DFT results

AlTi$_5$Sb$_2$ (space group I4/mcm) by r2SCAN meta-GGA => mass density 5.95 g/cm³, energy relative to the most stable decomposition products -33 meV/atom, cohesive energy 4.58 eV atom⁻¹, density of states at the Fermi level 0.69 per eV per atom
Al$_2$Cr$_5$C$_3$ (space group R$\bar{3}$m) by the RPA on formation and cohesion (on r2SCAN's orbitals) => RPA cohesive energy 4.70 eV atom⁻¹, ACFDT-RPA formation energy -0.11 eV atom⁻¹
rock-salt TiN (space group Fm-3m) by the RPA on formation and cohesion (on r2SCAN's orbitals) (remark: from hcp Ti) => ACFDT-RPA formation energy -1.76 eV atom⁻¹; vs expt.: formation enthalpy -338 kJ/mol (fcc)
Ca$_3$K$_2$I$_8$ (space group C2/m), start: HSE06 by G0W0 from HSE06 => minimum direct G0W0 band gap (HSE06 starting point) 6.71 eV, G0W0 offset of the lowest direct gap above the band gap (HSE06 starting point) 0.04 eV
Cr$_2$Nb$_2$C$_3$ (space group P4/mmm) by r2SCAN meta-GGA => G-modulus 159 GPa, Young's modulus 388 GPa
MnHf$_3$N (space group Cmcm), (001) face by r2SCAN meta-GGA => surface energy 1.95 J/m²
rutile-type WO$_2$ by r2SCAN meta-GGA => mass density 10.87 g/cm³, energy relative to the most stable decomposition products 88 meV/atom, density of states at the Fermi level 0.26 per eV per atom; vs expt.: WO2 (monoclinic, P21/c): density 10.8 g/cm³ (298 K)
ZnTi$_2$B$_2$ (space group Cmmm) by r2SCAN meta-GGA => mass density 5.45 g/cm³, energy relative to the most stable decomposition products 8 meV/atom, cohesive energy 5.42 eV atom⁻¹, density of states at the Fermi level 0.28 per eV per atom
Ga$_4$Ni$_9$Mn$_3$ (space group P4/mmm) by r2SCAN meta-GGA => bulk modulus B 174 GPa
CdCu$_2$SiTe$_2$Se$_2$ (space group Fmm2) by HSE06 hybrid DFT => theoretical lowest direct bandgap 1.16 eV, theoretical E$_{gap}$ with SO coupling 1.04 eV
MgK$_2$H$_4$ (space group I4/mmm), (001) face by r2SCAN meta-GGA => surface energy 0.14 J/m²
SnGaY$_2$ (space group P2$_1$/m), (111) face by r2SCAN meta-GGA => electron work function 3.81 eV
V$_3$LiO$_6$ (space group P1) by r2SCAN+U+rVV10 => volume per atom 9.7 Å^3/atom
Ba2CaRh (space group Immm) by PBEsol+DMFT at 600 K with a fixed double counting, paramagnetic => DMFT spectral gap in the paramagnetic state 0.0 eV, ratio of the DMFT effective mass to the band mass 1.00, Sommerfeld constant per formula unit calculated within DMFT 8.2 mJ/(mol K²), largest DMFT instantaneous local moment m$_{inst}$ along the spin quantisation axis 0.82 μB, largest persistent on-site moment along one axis in the paramagnetic DMFT solution 0.02 μB
Mg4Pt2Ag (space group R-3m) by r2SCAN meta-GGA => theoretical electronic band gap 0.00 eV
NaPt3O6 (space group Cmmm) by r2SCAN meta-GGA => bulk modulus B 188 GPa